α-WB [I41/amd] / RPBE (remark: not checked against measurements) / ballistic conductance per unit area across the (001) plane 0.562 ×10¹⁵ S/m² / ballistic conductance per unit area across the (100) plane 0.768 ×10¹⁵ S/m² / ballistic conductance per unit area across the (110) plane 0.739 ×10¹⁵ S/m² / ballistic conductance per unit area across the (101) plane 0.764 ×10¹⁵ S/m² / ballistic conductance per unit area across the (111) plane 0.738 ×10¹⁵ S/m² / orientation-averaged ballistic conductance per unit area 0.705 ×10¹⁵ S/m²